compound	space group	functional	result
AgAs2CsSi	Cccm	r2SCAN meta-GGA	density 4.69 g/cm³; energy above competing phases -25 meV/atom; cohesive energy 3.16 eV/atom
RbS2Sb	C2/c	r2SCAN meta-GGA	density 3.41 g/cm³; energy above competing phases -29 meV/atom; cohesive energy 3.16 eV/atom
Rb2Ni3Te4	Fmmm	HSE06 hybrid DFT	calculated band gap 1.21 eV
FeI12La6Na	R-3	r2SCAN+rVV10	volume 40.9 Å³/atom